Compound  Case  Functional  Remark  Result
β-Si₃N₄(0001), bare and reconstructed  one impact of a neutral 15 eV Ar atom, incidence angle 0° from the normal, aimed 0.1 Å from the highest Si, line passing an Si (0.6 Å below the top) at 0.10 Å and an N (at the top) at 1.66 Å, 0 K, depths below the host's topmost atom, negative if above  r2SCAN molecular dynamics  one trajectory, not a mean  E_k(slab) after 68 fs 3.78 eV; E_k(slab) after 87.8 fs 3.82 eV; E_k(slab) after 106.7 fs 5.95 eV; E_k(slab) after 125.1 fs 5.48 eV; E_k(slab) after 167.2 fs 3.64 eV
pristine (100) facet of MgO  one impact of a neutral 50 eV Ar atom, normal incidence, on a line 0.62 Å from O and 1.48 Å from Mg, both at the top, slab at 0 K, depth measured down from the highest host atom, negative above it  r2SCAN molecular dynamics  one trajectory, not a mean  E_k(slab) after 24.6 fs 16.58 eV; E_k(slab) after 33.9 fs 20.18 eV; E_k(slab) after 88.4 fs 14.80 eV; E_k(slab) after 148.2 fs 15.03 eV; E_k(slab) after 192.1 fs 13.89 eV; E_k(slab) after 264.1 fs 11.54 eV
two-dimensional WSe₂ monolayer  one impact of a neutral 25 eV Xe atom, at normal incidence onto a 0 K slab, trajectory passing 0.51 Å from Se at the top and 1.48 Å from W 1.7 Å lower, depths measured from the host's highest atom, positive downward, negative above  r2SCAN molecular dynamics  one trajectory, not a mean  E_k(slab) after 532.7 fs 5.57 eV
adsorbate-free W(110)  one impact of a neutral 75 eV Ar atom, launched straight down at a 0 K slab, toward a spot 0.1 Å from the middle of the widest space between top atoms, on a line 1.57 Å from one top W and 1.73 Å from a second, depths counted down from the highest host atom, negative values lying above it  r2SCAN molecular dynamics  one trajectory, not a mean  E_k(slab) after 0.7 fs 0.00 eV; E_k(slab) after 4.1 fs 0.00 eV; E_k(slab) after 7.5 fs 0.00 eV; E_k(slab) after 11 fs 0.00 eV; E_k(slab) after 14.4 fs 0.02 eV; E_k(slab) after 18.1 fs 0.25 eV
(2×1) O overlayer of 0.5 ML coverage on Mo(110), O in threefold hollows  one impact of a neutral 50 eV Ar atom, incident 75° off normal, on a line 1.74 Å from O 1.1 Å above the top and 1.92 Å from O 1.1 Å above the top, slab at 0 K, depth measured down from the highest host atom, negative above it  r2SCAN molecular dynamics  one trajectory, not a mean  E_k(slab) after 165.8 fs 4.20 eV; E_k(slab) after 207.7 fs 4.57 eV
Br-terminated Si(100)-(2×1) (one Br per dimer atom)  one impact of a neutral 50 eV Ar atom, incident 75° off normal, on a line 1.18 Å from Br 2.1 Å above the top and 0.66 Å from Br 2.1 Å above the top, slab at 0 K, depth measured down from the highest host atom, negative above it  r2SCAN molecular dynamics  one trajectory, not a mean  E_k(slab) after 164.8 fs 1.04 eV; E_k(slab) after 205.3 fs 1.67 eV
H-covered Si₀.₅Ge₀.₅(100)(2×1) (two H per dimer, one on each atom)  one impact of a neutral 25 eV Ar atom, normal incidence at 0 K, aimed 0.1 Å off the highest Si, the path missing an H 1.4 Å above the top by 0.50 Å and a top-level Si by 0.10 Å, z measured downward from the host's highest atom, negative above it  r2SCAN molecular dynamics  one trajectory, not a mean  E_k(slab) after 33.4 fs 7.23 eV; E_k(slab) after 67.3 fs 11.60 eV; E_k(slab) after 143.3 fs 4.68 eV; E_k(slab) after 212.4 fs 4.71 eV; E_k(slab) after 329.6 fs 5.32 eV; E_k(slab) after 405.4 fs 5.36 eV
hydroxylated m-HfO₂(-111) (terminal OH 2.3 nm⁻², bridging OH 2.3 nm⁻²) with 3.1 nm⁻² of OH then replaced by Cl  one impact of a neutral 25 eV Ar atom, normal incidence, aimed 0.1 Å from the highest Hf atom, on a line passing 1.87 Å from O at the top and 0.10 Å from Hf 1.0 Å below the top, slab at 0 K, depth measured below the host's highest atom, negative above it  r2SCAN molecular dynamics  the total energy wasn't well conserved; one trajectory, not a mean  E_k(slab) after 1.2 fs 0.00 eV; E_k(slab) after 7.1 fs 0.00 eV; E_k(slab) after 13 fs 0.00 eV; E_k(slab) after 18.9 fs 0.04 eV; E_k(slab) after 25 fs 0.31 eV; E_k(slab) after 32.8 fs 3.92 eV